Computed values

crystal	system	functional	remark	electron-impact ionization rate coefficient (Maxwellian electrons, kT = 2 eV) [m³/s]	electron-impact ionization rate coefficient (Maxwellian electrons, kT = 3 eV) [m³/s]	electron-impact ionization rate coefficient (Maxwellian electrons, kT = 5 eV) [m³/s]	electron-impact ionization rate coefficient (Maxwellian electrons, kT = 10 eV) [m³/s]
gaseous MnOF	name: fluorooxomanganese	binary-encounter-Bethe (BEB) theory on G0W0 levels//ωB97X-D3(BJ)	not checked against measurements; spin-contaminated	7e-17	7.4e-16	5.9e-15	3.5e-14
gaseous ZrCp2Me	name: bis(cyclopentadienyl)(methyl)zirconium	binary-encounter-Bethe (BEB) theory on G0W0 levels//ωB97X-D3(BJ)	not checked against measurements	2.6e-15	1.3e-14	6.4e-14	2.7e-13
gaseous AsH2(vinyl)	name: vinylarsine	binary-encounter-Bethe (BEB) theory on G0W0 levels//ωB97X-D3(BJ)	not checked against measurements	3.4e-16	2.7e-15	1.6e-14	7.9e-14
gaseous Co(NH2)(cod)	name: amido(1,5-cyclooctadiene)cobalt	binary-encounter-Bethe (BEB) theory on Hartree-Fock orbitals with an ωB97M-V threshold	not checked against measurements	1.2e-15	6.5e-15	3.4e-14	1.6e-13
gaseous ReO3Me	name: methyltrioxorhenium	binary-encounter-Bethe (BEB) theory on Hartree-Fock orbitals with an ωB97M-V threshold	not checked against measurements	8.8e-17	1e-15	8.6e-15	5.6e-14
gaseous ClNO2	name: nitryl chloride	binary-encounter-Bethe (BEB) theory on G0W0 levels//ωB97X-D3(BJ)	not checked against measurements	6.7e-17	7.8e-16	6.6e-15	4.2e-14
gaseous GeF4	name: germanium tetrafluoride	binary-encounter-Bethe (BEB) theory on G0W0 levels//ωB97X-D3(BJ)	not checked against measurements	9.6e-18	2.1e-16	2.9e-15	2.6e-14
gaseous Cu(hfac)2	name: bis(hexafluoroacetylacetonato)copper	binary-encounter-Bethe (BEB) theory on Hartree-Fock orbitals with an ωB97M-V threshold	not checked against measurements	1.9e-16	1.8e-15	1.6e-14	1.2e-13
gaseous ZrHCl3	name: trichlorohydridozirconium	binary-encounter-Bethe (BEB) theory on G0W0 levels//ωB97X-D3(BJ)	not checked against measurements	2.4e-16	2.5e-15	1.9e-14	1e-13
gaseous ZnCl2(PH3)	name: dichloro(phosphine)zinc	binary-encounter-Bethe (BEB) theory on G0W0 levels//ωB97X-D3(BJ)	not checked against measurements	3.4e-16	3e-15	2e-14	1e-13
gaseous RhCp(N2)	name: (cyclopentadienyl)(dinitrogen)rhodium	binary-encounter-Bethe (BEB) theory on G0W0 levels//ωB97X-D3(BJ)	not checked against measurements; a ground state's spin is unsure	1.7e-15	9.2e-15	4.3e-14	1.8e-13
gaseous PtBr2(CO)	name: dibromo(carbonyl)platinum	binary-encounter-Bethe (BEB) theory on G0W0 levels//ωB97X-D3(BJ)	not checked against measurements	5.9e-16	4.6e-15	2.8e-14	1.3e-13